Computed values

With HSE06 hybrid DFT, we obtain for NiZrGe₂ (space group P4/nmm, No. 129) a near-Fermi-level density of states (DOS, window half-width ≈ 0.4 eV) of 0.455 states/eV per atom.